Within HSE06+D3, CuZn$_2$GaTe$_4$ in I-42m is found to have a K$_{HSE06}$ of 57 GPa, a shear modulus (HSE06) of 26 GPa, an E (HSE06) of 69 GPa, a v$_m$ of 2.345 km/s and a smallest directional shear modulus of 16.5 GPa. Within derived from the RPA on the spins' coupling (on r²SCAN+U's orbitals), rock-salt MnO is found to have a magnitude of the RPA energy difference between FM and the most stable non-FM spin configuration of 69 meV per magnetic atom. Within HSE06 hybrid DFT, modified spinel Co$_2$SiO$_4$ is found to have a maximum magnetic moment on an individual atom of 2.63 μB, a μ_0M_s of 0.00 T and an energy by which FM order is favored over the best competing order of -23 meV per magnetic atom. Measurements on Co2SiO4 (orthorhombic, Pnma) find an ordered moment of 3.3 μB (for Co, 4.2 K). Within r²SCAN+rVV10, defect chalcopyrite ZnIn$_2$Te$_4$ is found to have a modulus of rigidity (G) of 18 GPa and a Young modulus of 45 GPa.